Simulation summary

formula & space group & case & functional & computed band gap [eV] \\
\hline
NbVW$_{2}$ & P2/m, #10 & uniaxial [010] strain of -1.2% & GGA-PBE & 0.00 \\
Zr$_{2}$STe$_{3}$ & P$\bar{3}$m1, #164 & in the unit cell of Mo$_{2}$STe$_{3}$ & rev-vdW-DF2 & 0.00 \\
Rh6PbGe & P-6m2 & +2.4% biaxial strain in the (0001) plane & GGA-PBE & 0.00 \\
TiGe$_{2}$O$_{6}$ & C2, #5 & - & HSE06 hybrid DFT & 6.00 \\